First-principles data

formula	symmetry	theory	remark	highest-frequency Γ mode without LO–TO splitting [1/cm]
WMo2Ru3	P-6m2	GGA-PBEsol	without LO-TO splitting	235
NbCoGe	P63mc	MACE-MPA-0 (machine-learned potential)	without LO-TO splitting	265
BaAu3Si	I4mm	PET-OMat-S (machine-learned potential)	without LO-TO splitting	280
Nb2PtAl3	P6_3/mmc	PET-MAD-S 1.6 (machine-learned potential)	without LO-TO splitting	545
Ba3Cu2O6	I4/mmm	MACE-MPA-0 (machine-learned potential)	without LO-TO splitting	374
Sc5Bi	Cmmm	GGA-PBEsol	without LO-TO splitting	216
Ba3Ga2Si4	C2/m	PET-OMat-S (machine-learned potential)	without LO-TO splitting	380
CrNiN2	I-42d	SevenNet-l3i5 (machine-learned potential)	without LO-TO splitting	525
Ta4FePt	P4/mcc	PET-OMat-S (machine-learned potential)	without LO-TO splitting	315
Ni3CuSn3	Cm	GGA-PBEsol	without LO-TO splitting	275
Hf2WTiO8	Cmm2	PET-OMat-S (machine-learned potential)	without LO-TO splitting	760
Ti5Co3Al2	P4/mmm	GGA-PBEsol	doubtful: it relaxed to a cell whose proportions differ from the given one's by over 8%; without LO-TO splitting	312
Ti4VN4	I4/m	GGA-PBEsol	without LO-TO splitting	674
Ni3GeTe2	P63/mmc	rVV10	without LO-TO splitting	292
YScCTe	P6_3mc	GGA-PBEsol	without LO-TO splitting	465
ordered Hf0.5Ti1.5Pd	P4mm	GGA-PBEsol	without LO-TO splitting	303
YPt2Al	P6_3/mmc	MACE-MPA-0 (machine-learned potential)	without LO-TO splitting	293
Nb3Al2	P4/mbm	PET-MAD-S 1.6 (machine-learned potential)	without LO-TO splitting	486
ZrPtSSe3	Pm	rVV10	without LO-TO splitting	365
LaPdAuSn2	P4/nmm	PET-MAD-S 1.6 (machine-learned potential)	without LO-TO splitting	204
Sr2Zr3O8	C2/m	rigid-ion Morse (force field)	without LO-TO splitting	760
MgAg2Cu	I-4m2	GGA-PBEsol	without LO-TO splitting	255
Zr5Rh4Cu	P4/mmm	PET-OMAD-S (machine-learned potential)	without LO-TO splitting	223
Cu2SiO3	Cmc2_1	SevenNet-0 (machine-learned potential)	without LO-TO splitting	1042